DFT results

crystal & system & theory & remark & result \\
\hline
HfSeTe & sheet, two layers, parallel, Te over Hf & DFT-PBE & - & N(E) within ~0.2 eV of EF 0.215 states/eV per atom \\
VAsBr & sheet, two layers, parallel, As over Br & DFT (LDA) & - & N(E) within ~0.2 eV of EF 0.987 states/eV per atom; spin polarization ratio near the Fermi energy -17.28 %; highest spin magnetic moment among all atomic sites 0.496 μB \\
PbTl2GeTe2 & sheet & DFT (LDA) & - & N(E) within ~0.2 eV of EF 0.066 states/eV per atom \\
SnTe2 (tin ditelluride) & two-dimensional (2D) nanosheet, bilayer, one layer rotated by 180°, Te directly above Te & r2SCAN+D3(BJ) & doubtful & N(E) within ~0.2 eV of EF 0.359 states/eV per atom \\
VTe2 (vanadium ditelluride) & two-dimensional (2D) nanosheet, parallel-stacked bilayer with Te in the hollow position & rev-vdW-DF2 & doubtful & N(E) within ~0.2 eV of EF 0.324 states/eV per atom; spin polarization ratio near the Fermi energy -23.11 % \\
B2CTe & sheet, two layers, parallel, B over Te & DFT (LDA) & - & N(E) within ~0.2 eV of EF 0.225 states/eV per atom \\
NbSSe & two-dimensional (2D) nanosheet & DFT-PBE & - & N(E) within ~0.2 eV of EF 0.904 states/eV per atom \\
In2GaSe4 & two-dimensional (2D) nanosheet & DFT (LDA) & - & N(E) within ~0.2 eV of EF 0.437 states/eV per atom \\